LDA predicts that lanthanum-doped monoclinic HfO2 (P21/c) with a dopant cation fraction of 6.25%, compensating oxygen vacancies at a site fraction of 1.56% and the dopants filling neighboring cation planes one by one along the polar phase's c direction (Hf30La2O63 periodic cell, no epitaxial constraint, relaxed lattice) has a mean static dielectric constant at fixed strain of 17.9, a lowest principal static dielectric constant at constant strain of 14.9, an intermediate principal static dielectric constant at constant strain of 18.6 and a highest principal static relative permittivity at constant strain of 20.3.